Task: estimate the AM05 result for tetragonal Ru$_4$CoPtAl$_6$ [No. 123].
Answer: D(E) averaged from about 0.4 eV below to about 0.4 eV above E$_F$ 0.613 states/eV per atom

Q: What does HSE06 give for trigonal Si$_3$GeSn$_2$ [No. 156] (-3% biaxial strain in the (0001) plane, other dimensions held)?
A: The D(E) averaged from about 0.4 eV below to about 0.4 eV above E$_F$ is 0.122 states/eV per atom.

Task: estimate the PBEsol result for orthorhombic Au$_2$SnSb [No. 26].
Answer: D(E) averaged from about 0.4 eV below to about 0.4 eV above E$_F$ 0.425 states/eV per atom

Q: What does r2SCAN+rVV10 give for monoclinic SnZn$_7$Se$_4$Te$_4$ [No. 6]?
A: The D(E) averaged from about 0.4 eV below to about 0.4 eV above E$_F$ is 0.151 states/eV per atom.

Q: What does PBEsol give for orthorhombic MgCd$_2$Y$_3$Au$_2$Ag [No. 38] (Amm2 order with 33% unlike pairs)?
A: The D(E) averaged from about 0.4 eV below to about 0.4 eV above E$_F$ is 0.673 states/eV per atom and the configurational energy relative to the ordered Amm2 structure containing 67% unlike pairs is 5.822 meV/atom.

Task: estimate the BEEF-vdW result for tetragonal NiBi$_2$O$_6$ [No. 136] (no spin).
Answer: D(E) averaged from about 0.4 eV below to about 0.4 eV above E$_F$ 0.441 states/eV per atom

Task: estimate the r2SCAN+rVV10 result for monoclinic PdCrSe$_4$ [No. 10] (spins alternating (100) planes).
Answer: D(E) averaged from about 0.4 eV below to about 0.4 eV above E$_F$ 0.403 states/eV per atom and maximum spin magnetic moment on a single atom 2.978 μ_B

Q: What does PBEsol give for triclinic Ti$_2$Mo$_8$AlNi [No. 2] (at 9 GPa)?
A: The D(E) averaged from about 0.4 eV below to about 0.4 eV above E$_F$ is 0.936 states/eV per atom.

Q: What does LAK give for hexagonal Cu$_{10}$AlIn [No. 189] (+2% biaxial strain in the (0001) plane)?
A: The D(E) averaged from about 0.4 eV below to about 0.4 eV above E$_F$ is 0.275 states/eV per atom.

Q: What does r2SCAN give for TiCr2AlC2 [P63/mmc]?
A: The D(E) averaged from about 0.4 eV below to about 0.4 eV above E$_F$ is 0.511 states/eV per atom, the spin polarization near the Fermi level is 31.00 % and the maximum spin magnetic moment on a single atom is 1.528 μ_B.

Q: What does PBEsol give for orthorhombic CsUTiTe$_5$ [No. 51]?
A: The D(E) averaged from about 0.4 eV below to about 0.4 eV above E$_F$ is 0.913 states/eV per atom, the spin polarization near the Fermi level is 60.15 % and the maximum spin magnetic moment on a single atom is 1.684 μ_B.

Q: What does MS-PBEl give for hexagonal V$_5$Ge$_3$ [No. 193] (+2% uniaxial strain along [1-100]) (remark: doubtful)?
A: The D(E) averaged from about 0.4 eV below to about 0.4 eV above E$_F$ is 0.718 states/eV per atom, the spin polarization near the Fermi level is 12.92 % and the maximum spin magnetic moment on a single atom is 1.047 μ_B.